Simulation summary

PBEsol run on Be2YNbSi2 [P-3m1], +2% biaxial strain in the (0001) plane finished: strain normal to the (0001) plane = -1.399 %
PBE+D3(BJ) run on MgAl2S2Se2 [#166], -1.6% biaxial strain parallel to (0001) finished: strain normal to the (0001) plane = 0.802 %
PBEsol run on A-type Gd2O3, +2% biaxial strain parallel to (0001) finished: strain normal to the (0001) plane = -2.361 %
PBEsol run on MgZn2O3 [P-3m1], +1.5% biaxial strain in the (0001) plane finished: strain normal to the (0001) plane = -1.063 %
PBEsol run on 2H delafossite AgAlO2, +4.5% biaxial strain parallel to (0001) finished: strain normal to the (0001) plane = -1.353 %
PBEsol run on ordered In0.5Ga1.5O3 [#146], +1% biaxial strain parallel to (0001) finished: strain normal to the (0001) plane = -0.794 %
PBE+D3(BJ) run on 3R-MoSe2, -2% biaxial strain parallel to (0001) finished: strain normal to the (0001) plane = 1.251 %
PBE+D3(BJ) run on ordered InTe0.25Se0.25S0.5 [#156], +1% biaxial strain parallel to (0001) finished: strain normal to the (0001) plane = -0.755 %